LDA gives monoclinic C3F3BrN2S3 [P21/m] (lattice parameters set to C3H3BrN2S3 values) (remark: doubtful) a hole conductivity effective mass (directional harmonic mean) of 1.940 m0.

r2SCAN predicts that BAlN2 [Pca21] (+1.5% biaxial strain in the (001) plane) has a hole conductivity effective mass (directional harmonic mean) of 0.651 m0, a strain energy per atom of 6.328 meV atom⁻¹ and a mean in-plane stress (negative in compression) of 8.782 GPa.

PBEsol predicts that monoclinic BiIr2AsS2 [P21] has a hole conductivity effective mass (directional harmonic mean) of 0.430 m0.

r2SCAN predicts that GeO2 [C2/m] (+1% uniaxial strain along [001], other dimensions held) (remark: doubtful) has a hole conductivity effective mass (directional harmonic mean) of 3.797 m0.

HLE16 predicts that tetragonal TlCs2Cl5 [I4mm] (uniaxial strain ε = +1.5% along [110]) (remark: doubtful) has a hole conductivity effective mass (directional harmonic mean) of 3.584 m0.

v2-sregTM predicts that CsRhSe2 [R-3m] has a hole conductivity effective mass (directional harmonic mean) of 1.062 m0.

LDA gives triclinic C4H12I4N2 [P-1] (external pressure of 3 GPa) a hole conductivity effective mass (directional harmonic mean) of 1.176 m0.

PBEsol+U predicts that CaGaF5 [Immm] (remark: doubtful) has a hole conductivity effective mass (directional harmonic mean) of 6.789 m0.

mTASK gives Lu3O4Br [P4/mmm] (remark: doubtful) a hole conductivity effective mass (directional harmonic mean) of 1.145 m0.

PBEsol gives monoclinic PbSbSe2I [C2/m] (external pressure of 6 GPa) a hole conductivity effective mass (directional harmonic mean) of 0.380 m0.

r2SCAN+D3(BJ) gives orthorhombic AgMg2Cl5 [Cmcm] (remark: doubtful) a hole conductivity effective mass (directional harmonic mean) of 6.397 m0.

PBEsol gives orthorhombic ordered Al0.625Ga0.375N [C222] (uniaxial strain ε = +0.75% along [100]) (remark: doubtful) a hole conductivity effective mass (directional harmonic mean) of 0.793 m0.

LDA gives monoclinic C4MnNS5 [C2/c] (external pressure of 1 GPa) a hole conductivity effective mass (directional harmonic mean) of 1.393 m0.

r2SCAN gives rhombohedral YbKO2 [R-3m] (remark: 4f levels left out) a hole conductivity effective mass (directional harmonic mean) of 0.982 m0.

r2SCAN+D3(BJ) gives C10H5ClO3 [P-1] (at 2 GPa) (remark: doubtful) a hole conductivity effective mass (directional harmonic mean) of 7.449 m0.

LDA predicts that trigonal PbMg2Cl6 [P-31m] (remark: doubtful) has a hole conductivity effective mass (directional harmonic mean) of 1.338 m0.